First-principles data

* C dangling bond (backed by three C, a C on a Si site of the top layer) with added SH near the interface of SiO2 on the polar faces of 4H-SiC (model 4), 4H-SiC(0001) Si-face/SiO₂, interface no. 1, 1.1 Å on the semiconductor side: HISS (remark: one site in one model; a lower structure may be missing; the passivant also bonds to other atoms; its rebonding leaves an atom further out short of a bond; its depth differs with its charge; the same calculation in HSE06 missed its lab check) (+2/0) charge transition level above the VBM of 4H-SiC 0.16 eV